Calculated properties

[r2SCAN+rVV10 with HSE06 band edges] cubic Cu₃NbSe₄ (100)/TiO₂ (112) (I4₁/amd) junction: VBO (Cu₃NbSe₄ − TiO₂) = 2.67 eV, CBO (Cu₃NbSe₄ − TiO₂) = 1.22 eV
[r2SCAN+rVV10 with HSE06 band edges] trigonal CaMg₂Sb₂ (0001)/cubic InP (111)B junction, coincidence cell 2: VBO (CaMg₂Sb₂ − InP) = 0.0222 eV, CBO (CaMg₂Sb₂ − InP) = -0.185 eV
[r2SCAN+rVV10 with HSE06 band edges] cubic SrTiO₃ (100)/tetragonal BaSrTi₂O₆ (110) [perovskite (100)] junction: VBO (SrTiO₃ − BaSrTi₂O₆) = -0.0240 eV, CBO (SrTiO₃ − BaSrTi₂O₆) = 0.00625 eV
[r2SCAN+rVV10 with HSE06 band edges] orthorhombic GeSe (100)/6H SiC (101̄0) junction: VBO (GeSe − SiC) = 0.816 eV, CBO (GeSe − SiC) = -0.766 eV
[r2SCAN+rVV10 with HSE06 band edges] rhombohedral AgScO₂ (011̄2)/trigonal Se (101̄0) junction: VBO (AgScO₂ − Se) = -0.375 eV, CBO (AgScO₂ − Se) = 1.57 eV
[r2SCAN+rVV10 with HSE06 band edges] Fm-3m AgBr(100) on Pnma SrSnO3(010): VBO (AgBr − SrSnO₃) = 1.55 eV, CBO (AgBr − SrSnO₃) = -0.0834 eV
[r2SCAN+rVV10 with HSE06 band edges] cubic BaZrO₃ (110)/TiO₂ (110) (P4₂/mnm) junction, coincidence cell 2: VBO (BaZrO₃ − TiO₂) = -0.174 eV, CBO (BaZrO₃ − TiO₂) = 1.13 eV
[r2SCAN+rVV10 with HSE06 band edges] tetragonal LaOBr (001)/cubic CaS (100) junction: VBO (LaOBr − CaS) = -2.02 eV, CBO (LaOBr − CaS) = -0.391 eV
[r2SCAN+rVV10 with HSE06 band edges] hexagonal SrP (101̄0)/cubic CdS (110) junction: VBO (SrP − CdS) = 2.00 eV, CBO (SrP − CdS) = 1.02 eV
[r2SCAN+rVV10 with HSE06 band edges] half-Heusler DyNiSb (110)/rhombohedral double perovskite Ba₂BiSbO₆ (101̄4) junction (remark: 4f levels left out): VBO (DyNiSb − Ba₂BiSbO₆) = 2.30 eV, CBO (DyNiSb − Ba₂BiSbO₆) = 0.0257 eV
[r2SCAN+rVV10 with HSE06 band edges] trigonal CuScS₂ (112̄0)/hexagonal CdS (101̄0) junction: VBO (CuScS₂ − CdS) = 0.857 eV, CBO (CuScS₂ − CdS) = 0.515 eV
[r2SCAN+rVV10 with HSE06 band edges] Pnnm FeP2(010) on I4/mmm Ba4Sb2O(101): VBO (FeP₂ − Ba₄Sb₂O) = -0.516 eV, CBO (FeP₂ − Ba₄Sb₂O) = 0.143 eV
[r2SCAN+rVV10 with HSE06 band edges] trigonal Si₃N₄ (101̄0)/cubic Cu₃VS₄ (110) junction: VBO (Si₃N₄ − Cu₃VS₄) = -0.0918 eV, CBO (Si₃N₄ − Cu₃VS₄) = 4.05 eV
[r2SCAN+rVV10 with HSE06 band edges] SiC (110) (F4̄3m)/rhombohedral RbHoO₂ (101̄4) junction (remark: 4f levels left out): VBO (SiC − RbHoO₂) = 1.83 eV, CBO (SiC − RbHoO₂) = -1.01 eV
[r2SCAN+rVV10 with HSE06 band edges] Immm RbO(011) on I-42d CuGaS2(110): VBO (RbO − CuGaS₂) = 1.22 eV, CBO (RbO − CuGaS₂) = 2.54 eV
[r2SCAN+rVV10 with HSE06 band edges] Fm-3m SnTe(110) on Ia-3 Y2O3(110): VBO (SnTe − Y₂O₃) = 3.88 eV, CBO (SnTe − Y₂O₃) = -1.54 eV